compound	space group	case	theory	density of states N(E) averaged over approximately EF ± 0.4 eV [states/eV per atom]
orthorhombic ZrTiSi4	F222, orthorhombic	arsenic substituting for silicon (next to 9 Si, 2 Ti and 3 Zr), 4.17% As	WC	0.327
C11b niobium disilicide	-	germanium substituting for silicon, 1 in 18	GGA-PBE	0.347